Calculated properties

Ca2Ni3RhSn4 [P-4m2]
functional: r2SCAN
electrons per atom (filled shells, Sn 5p): 3.1
band centre from the Fermi level (filled shells, Sn 5p): -3.05 eV